Simulation summary

Compound; Space group; System; Functional; Remark; Result
AgLa2Ni3Si4; P-4m2, tetragonal; neutral Ag_{Si} defect (site 1 of 3), 30-atom supercell, referenced to the pure elements; SevenNet-l3i5 (machine-learned potential); -; E_form 1.51 eV
Cu3MoTi4; P4/mmm, tetragonal; neutral V_{Mo} defect, 32 atoms per supercell; PBEsol; -; "DOS near EF (about ±0.4 eV) 1.139 states/eV per atom; DOS spin polarization near EF 2.70 %; total spin magnetic moment of the cell 6.079 Bohr magnetons; maximum local spin moment 0.512 Bohr magnetons"
S2Sn; -; Sb_{S} defect in a sheet, 1 in every 24 substituted; r2SCAN; -; "total spin magnetic moment of the cell 1 Bohr magnetons; maximum local spin moment 0.229 Bohr magnetons"
Al4PSb3; P-43m, cubic; -; PBEsol; -; "polycrystalline longitudinal sound velocity 5.131 km/s; vt (polycrystal) 2.858 km/s; Debye temperature derived from elastic moduli 316.5 K"
S7Ta2TeW2; P1, triclinic; neutral V_{Ta} defect (4-fold site), 24 atoms per supercell; HSE06+D3(BJ); -; DOS near EF (about ±0.4 eV) 0.271 states/eV per atom
GaNi3Zn3; R-3m, rhombohedral; -; BLYP; doubtful: it includes the strain energy of another functional's geometry; ΔHf -0.22 eV/atom
In9Rh2; P2_1/c, monoclinic; Co_{Rh} defect, 1 in every 8 substituted; PBEsol; -; substitution energy E_sub 1.25 eV
CaGaSiSr; Amm2, orthorhombic; neutral V_{Sr} defect, 28 atoms per supercell; PBEsol; -; DOS near EF (about ±0.4 eV) 0.481 states/eV per atom